{"formula": "cesium molybdate (Cs2MoO4)", "sg": "C2/m", "xc": "HSE06 hybrid DFT", "net spin moment [Bohr magnetons per atom]": 0.00}
{"formula": "lithium hexafluorobismuthate (LiBiF6)", "sg": "P42/m", "xc": "r2SCAN meta-GGA", "calculated density [g/cm^3]": 4.21, "energy relative to competing phases [meV per atom]": 44, "energy of cohesion [eV/atom]": 3.45}